Simulation summary

Crystal, Space group, System, Functional, Remark, Isotropic ⁶⁹Ga hyperfine coupling a [MHz], Axial ⁶⁹Ga hyperfine coupling b (A∥ = a + 2b) [MHz]
wurtzite gallium(III) nitride, P63mc, "arsenic–lithium defect pair (AsN–LiGa), charge -1, spin 1/2, about C3v symmetry, nucleus: Ga with 4 N at 1.96 to 1.97 Å, 3.49 Å from the atom with the most spin", HSE06, the isotropic part lacks core polarization, -2.85, 0.30
beta-gallia, C2/m, "chlorine–nitrogen defect pair (ClO–NO), charge +1, spin 1/2, on the O site with 3 Ga at a mean 1.91 Å and the O site with 3 Ga at a mean 1.87 Å, about C1 symmetry, nucleus: Ga with 3 O at 1.83 to 1.86 Å and 1 N at 1.90 Å, 1.9 Å from the atom with the most spin", r2SCAN on HSE06 geometries, the isotropic part lacks core polarization; in a test radical the isotropic part was over 25% off the all-electron value, -126, 2.94